Calculated properties

Q: What does PBEsol on HSE06 geometries give for the B_C defect in beta-SiC (3C polytype, charge 0, spin 1/2, about C1 symmetry, nucleus: C with 4 Si at 1.88 to 1.91 Å, 3.04 Å from the atom with the most spin)?
A: The ¹³C Fermi contact term a is 7.15 MHz, the dipolar ¹³C hyperfine coupling constant T (A∥ = a_iso + 2T) is 5.47 MHz and the N↑ − N↓ in the atom's Voronoi cell is 0.051 electrons.